FeNiPt2 [I4/mmm]
functional: DFT-r2SCAN
density ρ: 15.50 g/cm³
formation energy with respect to competing phases: 17 meV atom⁻¹
atomization energy per atom: 5.46 eV atom⁻¹
density of states at the Fermi level: 0.85 per eV per atom
observed: FeNiPt2 (ferronickelplatinum, P4/mmm): density = 15.39 g/cm³ (calculated from X-ray cell)